DFT results

Q: What does r2SCAN and r2SCAN+rVV10 give for Ba<sub>2</sub>MgAsP in Cmc2<sub>1</sub> (remark: signs depend on the cell's orientation)?
A: The electro-optical coefficient r33 is -3.75 pm/V, the electro-optical coefficient r23 is 2.44 pm/V, the electro-optical coefficient r42 is 2.37 pm/V, the electro-optical coefficient r13 is 1.44 pm/V and the electro-optical coefficient r51 is 1.22 pm/V.

Task: estimate the r2SCAN result for CuZn<sub>3</sub>InS<sub>5</sub> in P1 (remark: signs depend on the cell's orientation).
Answer: electro-optical coefficient r11 -1.48 pm/V, electro-optical coefficient r21 0.68 pm/V, electro-optical coefficient r31 0.68 pm/V, electro-optical coefficient r42 0.66 pm/V, electro-optical coefficient r53 0.65 pm/V and electro-optical coefficient r23 0.62 pm/V

Task: estimate the r2SCAN result for lithium indium diphosphate in P2<sub>1</sub> (remark: signs depend on the cell's orientation).
Answer: electro-optical coefficient r52 -0.09 pm/V and electro-optical coefficient r41 0.01 pm/V

Q: What does r2SCAN give for LaAg<sub>2</sub>BiO<sub>2</sub>S<sub>2</sub> in P4mm (remark: signs depend on the cell's orientation)?
A: The electro-optical coefficient r51 is -54.1 pm/V, the electro-optical coefficient r13 is -4.80 pm/V and the electro-optical coefficient r33 is 1.50 pm/V.

Q: What does r2SCAN and r2SCAN+rVV10 give for W<sub>3</sub>MoTe<sub>2</sub>Se<sub>6</sub> in P-6m2 (remark: signs depend on the cell's orientation)?
A: The electro-optical coefficient r22 is -0.07 pm/V.

Task: estimate the r2SCAN result for AuGaS<sub>2</sub> in Cc (remark: signs depend on the cell's orientation).
Answer: electro-optical coefficient r31 -0.45 pm/V, electro-optical coefficient r62 -0.42 pm/V, electro-optical coefficient r33 -0.14 pm/V and electro-optical coefficient r11 -0.13 pm/V

Q: What does r2SCAN and r2SCAN+rVV10 give for digallium pentatelluride in Cmc2<sub>1</sub> (remark: signs depend on the cell's orientation)?
A: The electro-optical coefficient r33 is 11.4 pm/V, the electro-optical coefficient r13 is 2.70 pm/V, the electro-optical coefficient r51 is 1.82 pm/V, the electro-optical coefficient r42 is 0.53 pm/V and the electro-optical coefficient r23 is 0.12 pm/V.

Q: What does r2SCAN give for MgZn4S5 in P3m1 (remark: signs depend on the cell's orientation)?
A: The electro-optical coefficient r33 is 1.23 pm/V, the electro-optical coefficient r13 is -0.70 pm/V, the electro-optical coefficient r51 is -0.60 pm/V and the electro-optical coefficient r22 is 0.41 pm/V.

Q: What does r2SCAN give for In3AlN4 in Cm (remark: signs depend on the cell's orientation)?
A: The electro-optical coefficient r21 is -2.70 pm/V, the electro-optical coefficient r33 is -2.48 pm/V, the electro-optical coefficient r23 is -2.33 pm/V, the electro-optical coefficient r62 is -2.25 pm/V, the electro-optical coefficient r13 is 2.22 pm/V and the electro-optical coefficient r42 is -2.17 pm/V.

Q: What does r2SCAN and r2SCAN+rVV10 give for AgCdAlTe3 in Cm (remark: signs depend on the cell's orientation)?
A: The electro-optical coefficient r11 is -5.96 pm/V, the electro-optical coefficient r33 is 4.36 pm/V, the electro-optical coefficient r31 is 3.61 pm/V, the electro-optical coefficient r53 is 3.48 pm/V, the electro-optical coefficient r21 is 2.06 pm/V and the electro-optical coefficient r62 is 1.79 pm/V.

Task: estimate the r2SCAN result for Sc<sub>3</sub>BO<sub>6</sub> in Cmc2<sub>1</sub> (remark: signs depend on the cell's orientation).
Answer: electro-optical coefficient r23 -2.12 pm/V, electro-optical coefficient r13 -1.23 pm/V, electro-optical coefficient r42 -0.86 pm/V, electro-optical coefficient r51 -0.83 pm/V and electro-optical coefficient r33 0.52 pm/V

Task: estimate the r2SCAN result for Pb2ZrTiO6 in Cm (remark: signs depend on the cell's orientation).
Answer: electro-optical coefficient r42 -3.82 pm/V, electro-optical coefficient r51 3.64 pm/V, electro-optical coefficient r62 1.17 pm/V and electro-optical coefficient r21 0.50 pm/V